[r2SCAN with half a core hole] amorphous In-Ga-Zn oxide (In:Ga:Zn = 1:4:1), O atom (of those within 4 Å) whose 1s level changes most at an O vacancy (charge +2) (remark: such values missed their lab check; a learned potential made the glass; most sites include a lasting rearrangement of the glass): shift of the centroid of the O K-edge absorption (relative to the same atom without the defect, mean over 34 sites) = -0.11 eV, shift of the centroid of the O K-edge absorption (relative to the same atom without the defect, lowest of 34 sites) = -0.65 eV, shift of the centroid of the O K-edge absorption (relative to the same atom without the defect, highest of 34 sites) = 0.93 eV, scatter (1σ) of the shift of the centroid of the O K-edge absorption (over 34 sites) = 0.29 eV, shift of the centroid of the O K-edge absorption (relative to the same atom without the defect, mean over the 4 sites where it's bonded to 2 Ga and 1 Zn) = -0.18 eV, shift of the centroid of the O K-edge absorption (relative to the same atom without the defect, mean over the 11 sites where it's bonded to 3 Ga) = -0.12 eV
[r2SCAN with half a core hole] amorphous In-Ga-Zn oxide (In:Ga:Zn = 1:3:2), O atom (of those within 4 Å) whose 1s level changes most at an O vacancy (charge +2) (remark: such values missed their lab check; a learned potential made the glass; some sites include a lasting rearrangement of the glass): shift of the centroid of the O K-edge absorption (relative to the same atom without the defect, mean over the 5 sites where it's bonded to 1 In and 2 Ga) = -0.08 eV, shift of the centroid of the O K-edge absorption (relative to the same atom without the defect, mean over the 6 sites where it's bonded to 1 In, 2 Ga and 1 Zn) = -0.24 eV, shift of the centroid of the O K-edge absorption (relative to the same atom without the defect, mean over the 3 sites where it's bonded to 1 In, 1 Ga and 1 Zn) = -0.14 eV, shift of the centroid of the O K-edge absorption (relative to the same atom without the defect, mean over the 3 sites where it's bonded to 1 In, 1 Ga and 2 Zn) = -0.10 eV
[LAK with a full core hole on r2SCAN geometries] amorphous In-Ga mixed oxide with a molar In-to-Ga ratio of 1:5, hydroxyl's O at interstitial H (charge +1) (remark: such values missed their lab check; a learned potential made the glass; some sites include a lasting rearrangement of the glass): shift of the centroid of the O K-edge absorption (relative to the same atom without the defect, mean over the 9 sites where it's bonded to 1 In and 1 Ga) = 0.97 eV, shift of the centroid of the O K-edge absorption (relative to the same atom without the defect, mean over the 4 sites where it's bonded to 1 In and 2 Ga) = 0.85 eV
[r2SCAN with half a core hole] amorphous InGaZnO4 (cooled at 3 K/ps), O atom (of those within 4 Å) whose 1s level changes most at an O vacancy (charge +2) (remark: such values missed their lab check; a learned potential made the glass; some sites aren't minima in HSE06; some sites include a lasting rearrangement of the glass): shift of the centroid of the O K-edge absorption (relative to the same atom without the defect, mean over the 3 sites where it's bonded to 3 In) = -0.13 eV, shift of the centroid of the O K-edge absorption (relative to the same atom without the defect, mean over the 3 sites where it's bonded to 1 In, 2 Ga and 1 Zn) = 0.04 eV, shift of the centroid of the O K-edge absorption (relative to the same atom without the defect, mean over the 4 sites where it's bonded to 1 In, 1 Ga and 1 Zn) = -0.01 eV, shift of the centroid of the O K-edge absorption (relative to the same atom without the defect, mean over the 4 sites where it's bonded to 1 In, 1 Ga and 2 Zn) = -0.27 eV